With r2SCAN+rVV10, we obtain for t-phase (P42/nmc) ZrO2 with Y and Gd dopants on 6.25% and 6.25% of the cation sites and compensating vacancies on 3.12% of the O sublattice (stress-free, Zr28Y2Gd2O62 SQS supercell, one configuration) an effective coordination number of Y of 7.6, a mean bond length of Y of 2.312 Å, an effective coordination number of Zr of 6.7, a mean bond length of Zr of 2.154 Å, an effective coordination number of Gd of 7.9 and a mean bond length of Gd of 2.376 Å. Calculations on polar orthorhombic (Pca21) HfO2 with Y on 3.12% of the cation sites and Nb on 3.12% of the cation sites (stress-free, one quasi-random Hf30YNbO64 cell) with r2SCAN+rVV10 yield an effective coordination number of Y of 6.8, a mean bond length of Y of 2.256 Å, an effective coordination number of Hf of 6.8, a mean bond length of Hf of 2.131 Å, an effective coordination number of Nb of 6.5 and a mean bond length of Nb of 2.045 Å. With r2SCAN+rVV10, we obtain for antipolar orthorhombic (Pbca) ZrO2 with Y on 6.25% of the cation sites, Ge on 3.12% of the cation sites and compensating vacancies on 1.56% of the O sites (stress-free, one quasi-random Zr29Y2GeO63 cell) an effective coordination number of Y of 6.8, a mean bond length of Y of 2.272 Å, an effective coordination number of Zr of 6.6, a mean bond length of Zr of 2.143 Å, an effective coordination number of Ge of 5.7 and a mean bond length of Ge of 1.921 Å. With r2SCAN+rVV10, we obtain for anatase-phase TiO2 with 2 Y substituted for Ti and 2 H inserted interstitially in a cell of 8 formula units (lowest-energy config. found, stress σ = 0, s.g. P1) (remark: not checked against measurements; the anatase cell is partly reconstructed) an effective coordination number of Y of 6.6, a largest displacement of Y from its ideal site of 0.69 Å, a largest displacement of O from its ideal site of 1.08 Å, a mean bond length of H of 1.040 Å, a shortest bond of H of 0.993 Å and an effective coordination number of H of 1.1. With r2SCAN+rVV10, we obtain for tetragonal (P42/nmc) ZrO2 with Y on 6.25% of the cation sites and compensating vacancies on 1.56% of the O sites (clamped to the polar phase's (111) plane at -1% biaxial strain, in its own lowest orientation, one quasi-random Zr30Y2O63 cell) an effective coordination number of Y of 7.7, a mean bond length of Y of 2.310 Å, an effective coordination number of Zr of 6.8, a mean bond length of Zr of 2.156 Å, an effective coordination number of O of 3.5 and a mean bond length of O of 2.164 Å. With r2SCAN+rVV10, we obtain for monoclinic (P21/c) ZrO2 where Y and Si occupy 6.25% and 3.12% of the cation sites and compensating vacancies occupy 1.56% of the O sites (stress-free, Zr29Y2SiO63 SQS supercell, one configuration) an effective coordination number of Y of 6.5, a mean bond length of Y of 2.251 Å, an effective coordination number of Zr of 6.5, a mean bond length of Zr of 2.133 Å, an effective coordination number of Si of 4.0 and a mean bond length of Si of 1.675 Å. With r2SCAN+rVV10, we obtain for Hf0.5Zr0.5O2 (polar orthorhombic Pca2₁) doped with Y on 6.25% of the cation sublattice and charge-balanced by vacancies on 1.56% of O sites (coherent with the (001) plane of the polar phase at -2% biaxial strain, in its own most stable orientation, one SQS supercell (Hf15Zr15Y2O63)) an effective coordination number of Y of 6.3, a mean bond length of Y of 2.255 Å, an effective coordination number of Hf of 6.7, a mean bond length of Hf of 2.129 Å, an effective coordination number of Zr of 6.6 and a mean bond length of Zr of 2.139 Å. With r2SCAN+rVV10, we obtain for monoclinic ZrO2 (P21/c) alloyed with Y and V at 9.38% and 9.38% of the metal sites, respectively (stress-free, Zr26Y3V3O64 SQS supercell, one configuration) an effective coordination number of Y of 6.5, a mean bond length of Y of 2.246 Å, an effective coordination number of Zr of 6.4, a mean bond length of Zr of 2.131 Å, an effective coordination number of V of 4.4 and a mean bond length of V of 1.816 Å.